Computed values

With HSE06-D3(BJ)//r2SCAN+rVV10, we obtain for the reaction OH* + EtSH → SEt* + H2O (EtSH = ethanethiol) on methyl-functionalized amorphous SiO₂ (model of SiOCH) with 2.8 Si-CH₃/nm² and 1.4 OH/nm² (1.45 nm² cell) (remark: r2SCAN+rVV10 missed its lab check on barriers; one patch of a glass that a learned potential made; the slab may have a lower form) a reaction barrier from the adsorbed state of 1.70 eV and an apparent barrier (transition state vs. separated reactants) of 0.99 eV.

With HSE06-D3(BJ)//r2SCAN+rVV10 with a ωB97M-V cluster correction, we obtain for the reaction GeH3* + H* → GeH2* + H2(g) (elimination from an adsorbed fragment; the group's H leaves with the other site's H) at two bonded surface atoms (Si-GeH3 and Si-H) on otherwise H-covered Si(110) (1.25 nm² cell) (remark: not checked against measurements; may be too high, as the path was followed without spin) an activation energy E_a of 2.69 eV and an energetic span of the reaction path, desorption included (largest rise from any state to a later one) of 2.69 eV.

Calculations on the reaction N-H* + Ru(EtCp)(NC4H4) → N-Ru(NC4H4)* + EtCpH (Ru(EtCp)(NC4H4) = (ethylcyclopentadienyl)(pyrrolyl)ruthenium) on AlN(0001) with 75% of the surface Al atoms bearing NH₂ and 25% bearing NH₃ (1.00 nm² cell) with HSE06-D3(BJ)//r2SCAN+rVV10 (remark: r2SCAN+rVV10 missed its lab check on barriers; a higher saddle may lie on the way; a lower path may exist; crowded by its periodic images; the polar slab has an unscreened field) yield a reaction barrier from the adsorbed state of 2.77 eV and an apparent barrier (transition state vs. separated reactants) of 1.92 eV.

Calculations on the reaction [C6H12BO2]* + MoCl5 → Cl* + [C6H12BO2]MoCl4* at a full inhibitor layer of pinacolborane (bound by HBpin → BC6H12O2* + ½ H2; 2.6 per nm²) on bare Mo(110) (1.54 nm² cell) with optB88-vdW//r2SCAN+rVV10 (remark: not checked against measurements; from a constrained structure, not a true saddle; the adsorbed precursor is ionized, so this holds only at about one per cell) yield a reaction barrier from the adsorbed state of 3.77 eV.

With ωB97M-V//r2SCAN+rVV10, we obtain for the reaction Ru(C6H6)(chd·H)* + H2 → RuH(C6H6)(chd·H)* + H* (with that H on an atom that held the fragment) on amorphous Si3N4 with 4.3 NH2 and 4.3 NH per nm², carrying the product of N-H* + Ru(C6H6)(chd) → N-Ru(C6H6)(chd·H)* (1.16 nm² cell) (remark: not checked against measurements; a lower path may exist; its edge-sharing tetrahedra may be unusually reactive; one patch of a glass that a learned potential made; the precursor's own reaction is doubtful; the slab has a lower form) a reaction barrier from the adsorbed state of 0.56 eV, an apparent barrier (transition state vs. separated reactants) of 0.42 eV and a largest barrier from any local minimum along the path of 0.91 eV.

With r2SCAN+rVV10, we obtain for the reaction O-H* + hexyne → O-(hexyne·H)* (hexyne = 3-hexyne) on amorphous Al₂O₃ surface bearing 7.2 OH groups per nm² (1.11 nm² cell) (remark: this method missed its lab check on barriers; a lower path may exist; includes a surface proton's move; one patch of a glass that a learned potential made; the slab has a lower form) a reaction barrier from the adsorbed state of 1.77 eV.

Calculations on the reaction GeH4(g) → GeH3* + H* (dissociative adsorption) at the two atoms of one dimer (bare Ge and bare Ge) on otherwise H-covered Ge(001)-2×1 (2.56 nm² cell) with rev-vdW-DF2//r2SCAN+rVV10 (remark: r2SCAN+rVV10 missed its lab check on barriers) yield an energy barrier measured from the adsorbed state of 0.66 eV, an apparent activation energy (TS relative to the separated reactants) of 0.35 eV, an activation energy for the back reaction of 1.80 eV and an overall activation energy, largest rise from any state to a later one of 0.66 eV.

With rev-vdW-DF2//r2SCAN+rVV10, we obtain for the ligand transfer F* + Hacac → acac* + HF, which hands acac to a top Al atom (originally bonded to 6 F) on α-AlF3(01-12) at its sixfold site (1.92 nm² cell) (remark: r2SCAN+rVV10 missed its lab check on barriers; a lower path may exist; the barrier may be largely the molecule's release from another site) an energy barrier from the adsorbed state of 2.10 eV, an energy of the transition state relative to the isolated reactants of 0.02 eV and a reverse barrier height referenced to the adsorbed products of 1.99 eV.

With r2SCAN+rVV10, we obtain for the reaction Ti(NMe2)4 → C8H23N4Ti* + H* (by C-H scission; Ti(NMe2)4 = tetrakis(dimethylamido)titanium) on bare W(110) surface (1.13 nm² cell) (remark: this method missed its lab check on barriers) a reaction barrier from the adsorbed state of 0.36 eV and an apparent barrier (transition state vs. separated reactants) of -3.48 eV.

Calculations on the reaction Si-N + H2O → Si-OH + H-N of one molecule with one Si-N bond in non-crystalline Hf₂Si₂O₅N₂ (mean over 3 typical bonds) with PBE0-D3(BJ) on r2SCAN+rVV10 geometries (remark: barely checked against measurements; a learned potential made the glass; probably about 0.2 eV too low, to judge by coupled cluster on molecules; the search is unsure in glasses with a metal; many such bonds gave no path; at some sites the attacked bond doesn't fully break; includes the molecule's move from another atom, where it may react more easily; at some sites a higher saddle may lie on the way) yield an E_a (from the molecule's lowest state next to the bond) of 2.72 eV.